According to r2SCAN+rVV10, C12H8O4N2 (P-1) has a mean atoms-in-molecules (AIM) basin volume for C of 8.7 Å³, a mean atoms-in-molecules (AIM) basin volume for H of 4.5 Å³, a mean atoms-in-molecules (AIM) basin volume for O of 16.6 Å³ and a mean atoms-in-molecules (AIM) basin volume for N of 14.6 Å³.
According to r2SCAN meta-GGA, LaMgNiCd (Cmc21) has a V/N of 21.8 A^3/atom.